Q: What does HSE06 (relaxed in HSE06) + transition-state theory with r2SCAN prefactors give for missing oxygen atom in amorphous In-Ga-Zn oxide with In, Ga and Zn in the atomic ratio 10:1:1 (structure 5, 177 atoms per cell) (remark: a learned potential made the glass; not checked against measurements)?
A: The common logarithm of the pre-exponential diffusion constant D₀ in cm² s⁻¹, charge state +2, 100 to 400 °C is -3.2.

Task: estimate the r2SCAN ΔSCF on r2SCAN+rVV10 geometries result for a C atom (in C5H16NSi, which has no bond to the surface; bonded to 3 H and Si; C-Si 1.86 Å) of reacted SiMe3(NMe2) (turned into C5H16NSi (with H from the slab, with no bond to the surface)) on α-quartz SiO2(10-10) with 7.6 vicinal silanols per nm² (adsorbed at a surface density of 0.76 × 10¹⁴ per cm²) (remark: its lab check passed, but had no case like this; other products may be lower).
Answer: C 1s BE (vs. E_vac of the adsorbate-free surface, one-point calibration to experiment) 291.00 eV

Task: estimate the HSE06 on r2SCAN geometries result for a Zn atom (bonded to 4 O; 3.88 Å from the defect) at an O vacancy (charge 0; the missing O was bonded to 2 In and 1 Ga; nearest metals In at 1.6 Å, Ga at 1.7 Å, In at 2.2 Å, In at 3.1 Å and Zn at 3.5 Å) in a-In–Ga–Zn–O with cation ratio In:Ga:Zn = 3:1:1 (remark: such values missed their lab check; a learned potential made the glass).
Answer: zinc-67 quadrupolar coupling C_Q 22.5 MHz

Q: What does r2SCAN+rVV10//rev-vdW-DF2 give for the reaction Ru(chd)(CO)3* → Ru(CO)3* + chd* on Ru(10-15) precovered with 5.9 O per nm² (1.69 nm² cell, chd: 1,3-cyclohexadiene) (remark: the same calculation in rev-vdW-DF2 missed its lab check on clean surfaces' barriers; the barrier may be far too high, as the path may not begin at the reactant's lowest pose; the layer rearranges into a higher form than its reference, and a lower one may exist; the search may have missed a lower arrangement of the layer; the clean surface was searched harder than the layer; DFT didn't follow the whole path; it binds differently on the clean surface; the clean surface's value is doubtful)?
A: The ETS(covered) − ETS(clean), both relative to the gas phase is 2.61 eV.

Task: estimate the LAK on r2SCAN geometries result for an O atom (bonded to 2 In and 2 Ga at 1.91 to 2.42 Å) in a-In–Ga–Zn–O with cation ratio In:Ga:Zn = 1:1:2 (pristine structure from quench run 7) (remark: such values missed their lab check; a learned potential made the glass; the sign means little, as η is near 1).
Answer: ¹⁷O quadrupolar coupling constant C_Q 2.83 MHz

Task: estimate the HSE06-D3//r2SCAN+rVV10 result for the WCl5/GaN(10-10) adsorption system with a bare substrate (molecular adsorption, coverage 1.01 nm⁻²) (remark: not checked against measurements; at best metastable, as a reacted form is lower in r2SCAN+rVV10).
Answer: electronic adsorption energy ΔE_ads, exothermic negative -4.80 eV

Task: estimate the r2SCAN result for a Ga atom (bonded to 4 O; to 5 O without the defect; 3.96 Å from the defect) at an O vacancy (charge +2; the missing O was bonded to 4 Zn; nearest metals Zn at 1.9 Å, Zn at 2.0 Å, Zn at 2.2 Å, Zn at 2.5 Å and Zn at 3.4 Å) in a-In–Ga–Zn–O with cation ratio In:Ga:Zn = 1:1:4 (remark: not checked against measurements; a learned potential made the glass; includes a lasting rearrangement of the glass; without the cell's charged background, about 0.2 eV higher per unit of positive charge; with the core hole its sign may differ).
Answer: initial-state contribution to the Ga 1s binding energy shift from the average over Ga atoms in the defect-free film 0.46 eV and initial-state gallium 1s core-electron binding energy minus that of the same atom without the defect 0.29 eV

Q: What does BEEF-vdW on rescaled rev-vdW-DF2 geometries give for a single Nb impurity on a lattice site in the uppermost plane of the stepped (211) surface of Ir (remark: the same calculation in rev-vdW-DF2 missed its lab check on pure metals)?
A: The E_sub (Nb replacing Ir, solid Nb and Ir as references) is -1.58 eV and the segregation energy relative to the equivalent site 4.6 Å below the surface (negative if this site is favored) is 0.23 eV.

Q: What does r2SCAN give for an O atom (bonded to 3 In and 1 Ga; to 3 In without the defect; 3.74 Å from the defect) at an O vacancy holding one H (charge +1; as H on metal; the missing O was bonded to 2 In and 2 Ga; nearest metals In at 1.9 Å, Ga at 2.0 Å, In at 2.1 Å, Ga at 2.9 Å and Ga at 3.6 Å) in amorphous ternary oxide containing indium and gallium in a mole ratio of 2 to 1 (remark: not checked against measurements; a learned potential made the glass; includes a lasting rearrangement of the glass; without the cell's charged background, about 0.2 eV higher per unit of positive charge; with the core hole its sign may differ)?
A: The initial-state contribution to the O 1s binding energy shift from the average over O atoms in the defect-free film is -0.57 eV and the initial-state oxygen 1s core-electron binding energy minus that of the same atom without the defect is -0.34 eV.

Task: estimate the binary-encounter-Bethe (BEB) theory on Hartree-Fock orbitals with an ωB97M-V threshold result for gaseous CoH(CO)3 (name: tricarbonylhydridocobalt) (remark: not checked against measurements; its ionization threshold is unsure).
Answer: ionization rate constant Kiz for Maxwellian electrons at Te = 2 eV 2.7e-16 m³/s, ionization rate constant Kiz for Maxwellian electrons at Te = 3 eV 1.7e-15 m³/s, ionization rate constant Kiz for Maxwellian electrons at Te = 5 eV 1e-14 m³/s and ionization rate constant Kiz for Maxwellian electrons at Te = 10 eV 5.8e-14 m³/s

Q: What does RPBE//rev-vdW-DF2 give for Co(CH2CHCH2)(CO)3* + H* → Co(CO)3* + CH3CHCH2* over the Co/Si-terminated (100) face of CoSi at an initial H coverage of 15.4 nm⁻² (cell cross-section 1.56 nm^2) (remark: an adsorbed state may be short-lived; the barrier may be too low, as DFT didn't follow the whole path; only an estimate, as no saddle converged; further bonds break past the saddle)?
A: The ΔE‡ from the separately adsorbed reactants is 0.70 eV.

Q: What does r2SCAN give for P on Ge's site next to Y on Ge's site in α-quartz GeO2 [P3121] (charge 0, C1 symmetry, local vibrational mode: the 2nd highest of 9, mainly a stretch of O-P) (remark: its lab check passed, but had no case like this)?
A: The ¹⁶O → ¹⁸O isotope shift of the harmonic frequency for an O atom 1.54 Å from the defect P atom is -36.3 cm-1.

Task: estimate the HSE06 on r2SCAN geometries result for an O atom (neighbours Zn at 1.93 Å (which has 3 O), Zn at 1.95 Å (4 O), Zn at 1.98 Å (5 O), Zn at 2.01 Å (4 O); 2.67 Å from the defect) at an O vacancy holding one H (charge -1; as H on metal; the missing O was bonded to 1 Ga and 3 Zn; nearest metals Zn at 1.8 Å, Zn at 1.9 Å, Ga at 2.3 Å, Zn at 2.4 Å and Zn at 3.3 Å) in amorphous Ga-Zn oxide (Ga:Zn = 1:2) (remark: such values missed their lab check; a learned potential made the glass; metals trap two of the electrons, and in HSE06 such forms are almost never as stable as charge +1; includes a lasting rearrangement of the glass).
Answer: ¹⁷O quadrupolar coupling constant C_Q -1.51 MHz and ηQ 0.28

Task: estimate the r2SCAN + harmonic transition-state theory result for an Ga3≡N• dangling bond near the HfO2/GaN(0001) interface (1.2 Å into the GaN from interface 2, the N face, (000-1), of GaN against HfO2, total charge 0, reaction: N• + H2 → N-H + H) (remark: one path at one site in one model; the released atom ends up bonded, not free; only H's modes are counted; no tunnelling; not checked against measurements).
Answer: kH/kD for the forward reaction at 125 °C 2.8 and kH/kD for the forward reaction at 400 °C 2.2

Task: estimate the r2SCAN on HSE06 geometries result for Al on Si's site next to Al on Si's site in 4H-SiC [P63mc] (4H polytype, charge -1, spin 1/2, on the hexagonal site of Si and the hexagonal site of Si, about Cs symmetry, nucleus: C with 3 Si at 1.85 to 1.87 Å and 1 Al at 2.01 Å, 3.14 Å from the atom with the most spin, mean of 2 alike) (remark: in a test radical the isotropic part was over 25% off the all-electron value).
Answer: isotropic ¹³C hyperfine coupling constant 25.0 MHz and ¹³C anisotropic hyperfine parameter b (A∥ = a + 2b) 15.4 MHz

Task: estimate the transition-state theory on r2SCAN+rVV10 result for the reaction InMe3 → InMe2* + Me* (dissociative adsorption) on bare Cu2O(111) (slab area 1.24 nm² per cell) (remark: this method missed its lab check on barriers; a lower path may exist; a more strongly bound state lies off this path; the gas binds more strongly elsewhere, from where a barrier would be higher; the reference surface relaxed to a lower form; the surface rearranged as it relaxed).
Answer: log10 surface reaction rate constant (s⁻¹, from the adsorbed state, 100 °C) 7.6, log10 surface reaction rate constant (s⁻¹, from the adsorbed state, 200 °C) 8.6, log10 surface reaction rate constant (s⁻¹, from the adsorbed state, 300 °C) 9.3 and log10 surface reaction rate constant (s⁻¹, from the adsorbed state, 400 °C) 9.7